Computed values

TaRhPtCu (F$\bar{4}$3m, No. 216) by WC -> formation energy from the elements -0.42 eV per atom
NaAgSe (P63/mmc) by BEEF-vdW -> formation energy from the elements -0.60 eV per atom
Ba$_{2}$ZrTiS$_{6}$ (Fm$\bar{3}$m, No. 225) by MACE-MPA-0 (machine-learned potential) -> formation energy from the elements -1.69 eV per atom
In$_{4}$N$_{3}$Sb (Pmm2, No. 25) by PBEsol -> formation energy from the elements 0.17 eV per atom
Sc$_{2}$TaZn$_{6}$ (P6/mmm, No. 191) by r2SCAN -> formation energy from the elements -0.27 eV per atom
BaCaS$_{2}$ (R$\bar{3}$m, No. 166) by PBEsol+D3(BJ) -> formation energy from the elements -2.30 eV per atom
cesium hexachloroniobate(V) (CsNbCl$_{6}$) (R$\bar{3}$, No. 148) by r2SCAN -> formation energy from the elements -1.78 eV per atom
PbGe$_{3}$O$_{8}$ (Cmmm, No. 65) by LDA -> formation energy from the elements -1.75 eV per atom
dihafnium nitride (Hf$_{2}$N) (I4$_{1}$/amd, No. 141) by HSE06 -> formation energy from the elements -1.25 eV per atom
La2MgScNi4Ga4 (C2/m) by r2SCAN -> formation energy from the elements -0.55 eV per atom
Pt2CuAl (P4/mmm) by HSE06 (remark: doubtful: it includes the strain energy of another functional's geometry) -> formation energy from the elements -0.85 eV per atom
Gd$_{2}$YAg$_{2}$Al (I4mm, No. 107) by r2SCAN -> formation energy from the elements -0.33 eV per atom
CdHg2ZnTe4 (Cm) by PBEsol -> formation energy from the elements -0.26 eV per atom
Hf$_{3}$VCN$_{3}$ (I4mm, No. 107) by r2SCAN (remark: not the ground state) -> formation energy from the elements -1.60 eV per atom
SrLaCu$_{2}$P$_{2}$ (P$\bar{3}$m1, No. 164) by PET-OMAD-S (machine-learned potential) -> formation energy from the elements -0.92 eV per atom
BaAg$_{2}$SnO$_{4}$ (I222, No. 23) by SevenNet-0 (machine-learned potential) -> formation energy from the elements -1.31 eV per atom
ScZn$_{2}$ (P$\bar{3}$m1, No. 164) by PET-OMAD-S (machine-learned potential) -> formation energy from the elements -0.34 eV per atom
Li$_{2}$CdPbBr$_{6}$ (R3, No. 146) by optB88-vdW -> formation energy from the elements -1.45 eV per atom
Ti$_{4}$WC$_{4}$ (I4/m, No. 87) by SCAN (remark: doubtful: it includes the strain energy of another functional's geometry) -> formation energy from the elements -0.82 eV per atom
Pt2Zn5Au (I4/mmm) by r2SCAN -> formation energy from the elements -0.37 eV per atom
Zr4InO2Se (P-6m2) by r2SCAN+rVV10 (remark: doubtful: it includes the strain energy of another functional's geometry) -> formation energy from the elements -1.72 eV per atom
Ru$_{2}$ZnAl$_{3}$ (Cmmm, No. 65) by r2SCAN -> formation energy from the elements -0.58 eV per atom
La$_{2}$Al$_{2}$O$_{2}$Se$_{3}$S (Pmc2$_{1}$, No. 26) by HSE06 -> formation energy from the elements -2.34 eV per atom
Zn$_{3}$SiGe$_{2}$P$_{6}$ (C2, No. 5) by r2SCAN -> formation energy from the elements -0.29 eV per atom